Computed values

Crystal	Space group	Case	Method	Remark	Result
4H-silver	-	+2% (0001) biaxial strain	LDA	doubtful	E_strain 7.937 meV/atom
Sr2PtH4	I4/mmm, No. 139	(001) plane strained biaxially by +2%, remaining dimensions unchanged	r2SCAN+D3(BJ)	-	E_strain 3.982 meV/atom; mean in-plane normal stress in the tension-positive convention 2.131 GPa
Hf2SnS3Se3	P3m1, No. 156	-1.5% (0001) biaxial strain	rVV10	-	E_strain 4.903 meV/atom; mean in-plane normal stress in the tension-positive convention -2.176 GPa
ZnMoN2	P63/mmc	+0.75% biaxial strain in the (10-10) plane	r²SCAN	-	E_strain 1.827 meV/atom; mean in-plane normal stress in the tension-positive convention 3.942 GPa
silicon (Si)	C2/m, No. 12	+4.5% (001) biaxial strain	GGA-PBEsol	-	E_strain 38.37 meV/atom; mean in-plane normal stress in the tension-positive convention 6.252 GPa
CsK4CuO2Se	P4/mmm, No. 123	uniaxial ε_[001] = +1.5%, ε_⊥ = 0	r²SCAN	-	E_strain 1.199 meV/atom; uniaxial stress (tension positive) 0.852 GPa
FrCs4HBr4	I4/m, No. 87	+3% uniaxial strain parallel to [100]	r²SCAN	-	E_strain 1.990 meV/atom; uniaxial stress (tension positive) 0.454 GPa
Mn2Ge	P6_3/mmc, No. 194	-1% (0001) biaxial strain	SevenNet-0 (machine-learned potential)	-	E_strain 1.980 meV/atom; mean in-plane normal stress in the tension-positive convention -2.516 GPa